TiSi2 (space group Fddd), free-standing 0.87 nm thick (111) film, with a the shortest axis and c the longest, 14 atomic layers, both faces Si-terminated and cut 0.28 Å above the next Si layer, with 4.4 Cl atoms/nm² adsorbed in an ordered layer on the top face, 300 K, current along [10-1] by RPBE on rescaled r²SCAN geometries (remark: not checked against measurements; for the clean film: partly reconstructed from the ideal cut) -> ratio to the clean film's ballistic conductance (along the same crystal direction) 0.929